First-principles data

r2SCAN+rVV10 gives the etch step (*CH2)(*O)2SiF + H(g) → (*O)2SiHF + *CH2• (H• breaking the Si-C back bond, from the Si side; CH2 in place of one of the site's O neighbours) on silanol-terminated alpha-cristobalite SiO2 (101) surface, 4.9 OH nm⁻², all single silanols (1.63 nm² cell) a Bader charge of the reacting Si atom in the activated complex of 3.15 e, a Bader charge of the reacting C atom in the activated complex of -1.02 e and a Bader charge of the reacting H atom in the activated complex of -0.48 e.
r2SCAN+rVV10 gives the reaction [C11H19O2]* + HfCl4 → Cl* + [C11H19O2]HfCl3 at a full inhibitor layer of 2,2,6,6-tetramethyl-3,5-heptanedione (enol) (bound by Hthd + NH2* → C11H19O2* + NH3; 1.7 per nm²), less one molecule per cell, on amorphous Si3N4 with 4.3 NH2 and 4.3 NH per nm² (1.16 nm² cell) (remark: one patch of a glass that a learned potential made; the reference layer relaxed to a lower form; the slab has a lower form) a qB(reacting Si, TS) from Bader charge analysis of 3.13 e, a qB(reacting O, TS) from Bader charge analysis of -1.39 e, a qB(reacting Hf, TS) from Bader charge analysis of 2.55 e and a qB(reacting Cl, TS) from Bader charge analysis of -0.71 e.